Calculations on rhombohedral ordered Mg$_{0.5}$Zn$_{0.5}$O in R$\bar{3}$m with DFT-HSE06 yield a calculated bandgap of 4.47 eV. When Mg0.5Zn0.5O (alloy) is measured, the band gap is 4.5 eV (film).
With r2SCAN+rVV10, we obtain for monoclinic ordered CdSb$_{0.5}$As$_{1.5}$ in C2 a calculated bandgap of 0.48 eV.
Calculations on rhombohedral Na$_{2}$InIrS$_{4}$ in R$\bar{3}$m with r2SCANh yield a calculated bandgap of 2.25 eV.
With DFT-HSE06, we obtain for LiGeAsO5 in P-1 a calculated bandgap of 5.18 eV.
With DFT-HSE06, we obtain for orthorhombic Zr$_{2}$MoN$_{4}$ in Pnma a calculated bandgap of 0.00 eV.
With DFT-HSE06, we obtain for orthorhombic Mg$_{3}$BiSb$_{5}$ in I2$_{1}$2$_{1}$2$_{1}$ a calculated bandgap of 1.19 eV.
Calculations on TiWO5 in P-1 with DFT-HSE06 yield a calculated bandgap of 3.77 eV.
With DD-r2SCANH with spin-orbit coupling, we obtain for monoclinic Ba$_{2}$Y$_{2}$O$_{5}$ in C2/m a calculated bandgap of 5.39 eV.
Calculations on tetragonal SrHfTi$_{2}$O$_{7}$ in I$\bar{4}$m2 with DFT-HSE06 yield a calculated bandgap of 3.45 eV.
Calculations on LiGe in Cmcm with DFT-PBEsol yield a calculated bandgap of 0.00 eV.
With r2SCANh, we obtain for tetragonal divanadium hydride (V$_{2}$H) in P4$_{2}$/mnm a calculated bandgap of 0.00 eV. Experimentally, VH0.5 (alloy) has a band gap of 0 eV (a metal, no gap).
Calculations on hexagonal Pt$_{2}$Te in P6$_{3}$/mmc with DFT-r2SCAN yield a calculated bandgap of 0.00 eV.
With r2SCAN+rVV10, we obtain for monoclinic Tl$_{4}$RaSe$_{7}$ in Pc (no spin) a calculated bandgap of 0.72 eV.
With DD-r2SCANH with spin-orbit coupling, we obtain for tetragonal ordered TlGa$_{0.5}$Al$_{0.5}$Te$_{2}$ in I$\bar{4}$2m a calculated bandgap of 1.08 eV.
Calculations on Au1 Cu3 K1 Te2 in #129 with DFT-r2SCAN yield a calculated bandgap of 0.00 eV.
Calculations on orthorhombic CuSbTeSe in Cmc2$_{1}$ with DFT-HSE06 yield a calculated bandgap of 0.73 eV.
Calculations on cubic Zr$_{3}$Ti$_{2}$TaO in Fd$\bar{3}$m with DFT-r2SCAN yield a calculated bandgap of 0.00 eV.
Calculations on monoclinic CsBaCdGaTe$_{4}$ in C2/c with DFT-HSE06 yield a calculated bandgap of 1.69 eV.
Calculations on Tl2AgGa3Al4S12 in P21 with DFT-HSE06 yield a calculated bandgap of 3.60 eV.
With DFT-r2SCAN, we obtain for ZnInF3 in P63/mmc a calculated bandgap of 3.50 eV.
Calculations on Ba2AgScO4 in P4/mmm with r2SCAN+rVV10 yield a calculated bandgap of 2.24 eV.
Calculations on trigonal Sr$_{2}$TiTa$_{2}$MoO$_{12}$ in P3 with DFT-HSE06 yield a calculated bandgap of 4.65 eV.
Calculations on tetragonal ordered Mg$_{0.5}$Hg$_{0.5}$S in P$\bar{4}$m2 with DFT-HSE06 yield a calculated bandgap of 2.08 eV.
Calculations on Hf2Nb9Tc in C2/m with DFT-r2SCAN yield a calculated bandgap of 0.00 eV.